Simulation summary

With DFT-PBEsol, we obtain for ordered Ge0.8Si0.2 (C2/m, No. 12) a lowest zone-center optical phonon frequency (negative if imaginary) of 67.20 cm-1, a directionally averaged lattice thermal conductivity κ_L at 300 K of 37.00 W/(m·K) and an average κ_L at 300 K (isotopically pure) of 41.33 W/(m·K). Calculations on Mo6GaSi (molybdenum gallium silicide) (Pm-3, No. 200) with DFT-PBEsol yield an average volume per atom of 14.6 Å^3/atom. As measured, Al0.5In0.5N (alloy, wurtzite, P63mc) has an optical gap of 2.56 eV (film, sputtered on sapphire, degenerate n-type 10^20-10^21 cm-3, Burstein-Moss shifted). With DFT-r2SCAN, we obtain for ordered Al0.5In0.5N (P-4m2, No. 115) a theoretical E_gap of 1.54 eV. Calculations on CsNaCdSe2 (cesium sodium cadmium selenide) (I-4m2, No. 119) with DFT-PBEsol yield an elastic stiffness coefficient c13 of 11.84 GPa, an elastic stiffness coefficient c33 of 29.61 GPa, an elastic stiffness coefficient c44 of 8.68 GPa, a VRH Poisson's ratio of 0.264, a longitudinal sound speed in the polycrystalline material of 2.794 km/s and a speed of sound (shear waves, polycrystal) of 1.583 km/s. Calculations on Er2BiTe (erbium bismuth telluride) (R-3m, No. 166) (pressure: 1.5 GPa) with DFT-PBEsol yield an a-axis length of 4.367 angstrom, a lattice constant c of 21.44 angstrom, a mass per unit volume of 9.442 g cm⁻³, a mean nearest-neighbour (NN) spacing of 3.084 angstrom, a minimum first-shell distance around Er of 3.078 angstrom and a first-shell Er bond distance (max.) of 3.103 angstrom. Calculations on SrHgIn2Ge (I4mm) (-2.4% biaxial strain in the (110) plane, other dimensions held) with DFT (LDA) yield a theoretical E_gap of 0.00 eV. Calculations on ScTiMn4 (F-43m) (-2% biaxial strain in the (111) plane) with PET-OMat-S (machine-learned potential) (remark: without LO-TO splitting) yield a highest phonon wavenumber at q = 0 (without LO–TO splitting) of 361 cm-1. With DFT (LDA), we obtain for intermetallic Mo2PtCu (Pmm2, No. 25) a mean density of states in a window of roughly ±0.2 eV centred on E_F of 0.610 states/eV per atom and an average v_F of 3.736 10⁵ m/s.